Computed values

Formula & Space group & Theory & Remark & Formation energy [eV/atom] & experimental value \\
\hline
Mg2Pt3As & R-3m & rev-vdW-DF2 & - & -0.6 & - \\
CdLuNO & No. 51 & r2SCAN & - & -1.7 & - \\
GeO2 & Cc & HSE06 & doubtful: it includes the strain energy of another functional's geometry & -1.7 & GeO2 (phase not stated): formation enthalpy = -580 kJ/mol (298 K) \\
Ga$_{3}$PAs$_{2}$ & No. 44 & PET-MAD-S 1.6 (machine-learned potential) & - & -0.5 & - \\
TiAgZnAl & No. 216 & SevenNet-l3i5 (machine-learned potential) & - & -0.1 & - \\
CdIn2SeTe3 & P1 & PBEsol & - & -0.4 & - \\
Fr$_{2}$NaGaCl$_{3}$F$_{3}$ & No. 42 & r2SCAN+D3(BJ)-ATM & - & -2.4 & - \\
D03 Cu$_{3}$Al & - & AM05 & doubtful: it includes the strain energy of another functional's geometry & -0.2 & Cu3Al (phase not stated): formation enthalpy = -0.182 eV/atom (298 K) \\
hexagonal Pd2Ge & P-62m & OFR2 & - & -0.5 & - \\
Ti$_{6}$Zn$_{4}$AlCd & No. 12 & r2SCAN & doubtful & -0.2 & - \\
ordered In$_{0.8}$Al$_{0.2}$As$_{0.6}$Sb$_{0.4}$ & No. 8 & r2SCAN & - & -0.3 & - \\
ordered In$_{0.25}$Al$_{0.75}$P$_{0.5}$Sb$_{0.5}$ & No. 160 & optB88-vdW & - & -0.4 & - \\